TaCu2 [P6/mmm], (11-20) surface, 4.2 Å film by rev-vdW-DF2 (remark: doubtful: it includes the strain energy of another functional's geometry) => specific surface energy 2.17 J/m2
Pd₄Ag(010) [Immm, orthorhombic], 7.8 Å film by DFT-PBEsol => specific surface energy 1.76 J/m2
Sn₃GeS₄Se₂Te₂ [Cm, monoclinic] by r²SCAN+D3(BJ) => ρ 5.147 g/cc, mean nearest-neighbour (NN) spacing 2.567 Å, lattice parameter along the a axis 12.71 Å, lattice parameter b 7.245 Å, unit cell dimension c 9.240 Å, lattice angle β of the conventional cell 132.6 °
CaPb₂Br₆, atomically thin sheet by N12 => calculated largest eigenvalue gap in the neighborhood of the Fermi level 3.202 eV, calculated HOMO-LUMO gap 3.202 eV
Fr₂HgF₂Cl₂(100) [I4/mmm, tetragonal], 7.4 Å film by DFT-PBEsol => EA 3.30 eV
Zn₂InAl₂, (100) thin film, about 10 Å thick (on the ordered crystal's own axes), with Sn for the outermost In by DFT-HSE06 => calculated E_g 0.00 eV
TiMoSe₄ [C2/m, monoclinic] by rev-vdW-DF2 => average DOS within approximately ±0.4 eV of the Fermi level 0.617 states/eV per atom
ScZnGaAl [Pmmm], neutral Al-on-Ga antisite, 32-atom cell by DFT-r2SCAN => average outward displacement of the defect's nearest neighbors -0.007 Å, greatest distance moved by any host atom 0.032 Å
TiTe [Pnma, orthorhombic], Br_Te, 1 in 16 by LDA (VWN) => average DOS within approximately ±0.4 eV of the Fermi level 0.787 states/eV per atom
CoNi₇ [P-6m2, hexagonal], Fe_Ni (site 1 of 3), 1 in 21 by DFT-HSE06 (remark: doubtful: it includes the strain energy of another functional's geometry) => ΔE_sub -2.08 eV
Cu₂CoBr₄(101) [I-42m, tetragonal], 14.8 Å film by HISS => EA 3.49 eV
Mg₂Sc₂Au₃Zn [P-4m2, tetragonal], neutral V_Au (site 3 of 3), 32-atom cell by DFT-r2SCAN => average DOS within approximately ±0.4 eV of the Fermi level 0.499 states/eV per atom
Sr₆RhGa₂ [P31m, trigonal], Pb_Ga, 1 in 6 by r²SCAN+SOC => average DOS within approximately ±0.4 eV of the Fermi level 0.665 states/eV per atom
YMnPt6 [P4/mmm], Fe substituting for Pt (next to 8 Pt and 4 Y), 1 in 24 by PET-OMat-S (machine-learned potential) => ΔE_sub 1.38 eV
Pt₅AlSi [P4/mmm, tetragonal], neutral Pt_Al, 28-atom cell by DFT-PBEsol => average DOS within approximately ±0.4 eV of the Fermi level 0.579 states/eV per atom
Sr₂Ti₂O₅ [P4/mmm, tetragonal], neutral V_Ti, 36-atom cell by DFT-HSE06 => average DOS within approximately ±0.4 eV of the Fermi level 0.216 states/eV per atom
Sr4N2FBr [C2/m] by DFT-HSE06 => calculated E_g 2.67 eV
Ba₂UMnO₆ [Fm-3m, cubic], Ta_U, 1 in 4 by DFT-PBEsol => lattice parameter along the a axis 8.255 Å, average distance from the dopant site to its 6 nearest neighbors 1.984 Å, relative change in volume per atom -3.663 %
SrPd4In [F-43m], neutral Pd-on-Sr antisite, 24-atom cell, from the pure elements by BEEF-vdW => formation energy 2.33 eV
Mg₂CdZn₂O₅ [I-4m2, tetragonal], Au_Mg, 1 in 10 by DFT-r2SCAN => ΔE_sub 7.00 eV
YAg₂In, (110) thin film, about 10 Å thick by DFT-r2SCAN => workfunction 3.90 eV
Fe₃PtPdNi₇ [Pmm2, orthorhombic], neutral Pd_Fe (next to 10 Ni and 2 Pt), 48-atom cell by r²SCAN+rVV10 => average DOS within approximately ±0.4 eV of the Fermi level 0.635 states/eV per atom, near-E_F spin polarization -56.20 %, total spin magnetic moment of the cell 59.27 μ_B, largest atomic spin magnetic moment 3.345 μ_B
Cu₂SiS₃ [Cmc2₁, orthorhombic] by Hartree-Fock => calculated largest eigenvalue gap in the neighborhood of the Fermi level 9.883 eV, calculated HOMO-LUMO gap 9.883 eV [measured: Cu2SiS3 (phase not stated): band gap 2.56 eV]
Ti₄NbGa₃(101) [I4/mcm, tetragonal], 9.0 Å film by DFT-HSE06 => calculated E_g 0.00 eV